First-principles data

We ran DFT (r2SCAN) on the F_O-Li_Be complex in alpha-BeO and found that its metastable charge-state transition level (−/0) referenced to the VBM is 8.27 eV and its metastable charge-state transition level (2−/−) referenced to the VBM is 7.36 eV.
When the Cl_C-Ti_Si complex in 4H-SiC [P6_3mc, no. 186] is calculated with DFT (r2SCAN), the binding energy E_b (energy cost of separating the pair) for Cl_C^{3+} + Ti_Si^{0} -> (Cl_C-Ti_Si)^{3+} is 1.18 eV, the binding energy E_b (energy cost of separating the pair) for Cl_C^{2+} + Ti_Si^{0} -> (Cl_C-Ti_Si)^{2+} is 1.20 eV, the binding energy E_b (energy cost of separating the pair) for Cl_C^{+} + Ti_Si^{0} -> (Cl_C-Ti_Si)^{+} is 1.21 eV, the binding energy E_b (energy cost of separating the pair) for Cl_C^{0} + Ti_Si^{0} -> (Cl_C-Ti_Si)^{0} is 1.01 eV and the binding energy E_b (energy cost of separating the pair) for Cl_C^{-} + Ti_Si^{0} -> (Cl_C-Ti_Si)^{-} is 0.86 eV.